Calculated properties

We ran RPBE//rev-vdW-DF2 on the CH2C(C)C + O → CHC(C)C + OH reaction with all species adsorbed on Ru(10-15) and found that its activation barrier from the separately adsorbed reactants is 2.08 eV.

When the reaction of adsorbed MoOCl3 with adsorbed BH2 to form adsorbed MoOCl2 and BH2Cl on Mo(110) is calculated with RPBE//rev-vdW-DF2 (remark: only an estimate, as no saddle converged), the activation barrier from the separately adsorbed reactants is 1.05 eV.

When the CCHCHC(CH)CHC + O → CCHCHC(C)CHC + OH reaction with all species adsorbed on Rh(111) is calculated with r2SCAN+rVV10//rev-vdW-DF2 (remark: the same calculation in rev-vdW-DF2 missed its lab check; the slab's lower magnetic state isn't used), the activation barrier from the separately adsorbed reactants is 1.57 eV.

When the reaction Ir(MeCp)(cod)* + O* → Ir(cyclo[C(CH2)CHCHCHCH])(cod)* + OH* on Ir(211) (cod: 1,5-cyclooctadiene) is calculated with r2SCAN+rVV10//rev-vdW-DF2 (remark: the same calculation in rev-vdW-DF2 missed its lab check), the activation barrier from the separately adsorbed reactants is 1.52 eV.